Simulation summary

a hydrogen-like model (on r2SCAN's band mass) gives the point defect Se_{N} in Ta3YN6 (space group #11) (remark: a hydrogen-like estimate) a depth of the defect donor level from the conduction band edge (HSE06 hybrid functional) of 0.00 eV and a deepest defect level from the nearest band edge (HSE06) of 0.00 eV. r2SCAN+U, scaled to measurement gives SrMgP2O7 (space group P21/c) a Mn²⁺ luminescence energy from r2SCAN+U of 1.84 eV. r²SCAN predicts that Nb5ZrC5 (space group #12) has a volume per atom of 12.4 Å3/atom. r²SCAN predicts that interstitial Zn in LaIrO3 (space group Pnma) has an intercalation voltage for one added Zn atom of -1.26 V, a partial atomic volume of a single added Zn atom of 17.7 Å³ and a change in total cell magnetisation on addition of one zinc atom of 0.00 μ_B. LDA gives MoMgSc (space group #129) a shear modulus of elasticity of 48 GPa and a Young's modulus of 119 GPa. r2SCAN+rVV10 gives the TaSc3N4 (010) surface (space group #65) a γ_surf of 1.81 J/m2. r2SCAN+D4 predicts that Zr2PTe2 (space group #166) has a shear modulus of elasticity of 27 GPa and a Young's modulus of 67 GPa. r²SCAN predicts that the (10-17) surface of NaTaN2 (space group R-3m) has a γ_surf of 1.06 J/m2.